| compound | space group | theory | Curie temperature [K] | mean field temperature [K] | Curie Weiss temperature [K] | magnon bandwidth [meV] | spin wave stiffness [meV Å²] | exchange stiffness [pJ/m] |
|---|---|---|---|---|---|---|---|---|
| SrCrF6 | R-3, No. 148 | r2SCAN+U | 2.1 | 2.7 | 2.7 | 0.94 | 3.5 | 0.02 |